- tetragonal YbGa4Ge2 in I4cm, tetragonal: r2SCAN meta-GGA reflectance trough wavelength 490 nm, R at the reflectance dip 61 %
- orthorhombic TiTa14Nb in Cmmm, orthorhombic: r2SCAN meta-GGA Ta–Nb nearest-neighbor distance 2.84 angstrom, closest Ta–Ta contact distance 2.84 angstrom, Ti–Ta nearest-neighbor distance 2.86 angstrom
- rhombohedral TlSrF3 in R3c, rhombohedral: HSE06 hybrid DFT theoretical energy band gap 5.50 eV
- HfCl4 in P2/c: r2SCAN+rVV10 effective electron mass in the c direction 2.0 mₑ, m_e* along b 4.5 mₑ, electron effective mass m* parallel to the reciprocal axis a* 5.4 mₑ
- monoclinic La2C2O in C2/c, monoclinic: r2SCAN meta-GGA absorption cross section per unit volume of a small sphere in water from 400 to 700 nm 29 μm²/μm³, absorption cross section per unit volume of a small sphere in water from 700 to 1350 nm 7.5 μm²/μm³
- tetragonal DyPt2Ge2 in I4/mmm, tetragonal: r2SCAN meta-GGA ε_2 at 0.5 eV excluding the intraband (Drude) term 43, ε_2 at 0.75 eV excluding the intraband (Drude) term 39, ε_2 at 1 eV excluding the intraband (Drude) term 28, ε_2 at 1.25 eV excluding the intraband (Drude) term 21, ε_2 at 1.5 eV excluding the intraband (Drude) term 15, ε_2 at 2 eV excluding the intraband (Drude) term 9.2
- orthorhombic MoNi2Rh in Pmm2, orthorhombic: r2SCAN meta-GGA 4d-projected local density of states at the Fermi level per eV per molybdenum atom 0.77, 3d-projected local density of states at the Fermi level per eV per nickel atom 0.59, 4d-projected local density of states at the Fermi level per eV per rhodium atom 0.51
- triclinic CsTcH2Br8 in P-1, triclinic: r2SCAN+rVV10 Tc quadrupolar coupling magnitude 18.7 MHz, highest ν_NQR(Tc) 3.01 MHz, V_zz(H) 1.26 ×10²¹ V/m², asymmetry parameter η of the H EFG tensor 0.00, H quadrupolar coupling magnitude 0.087 MHz, highest ν_NQR(H) 0.065 MHz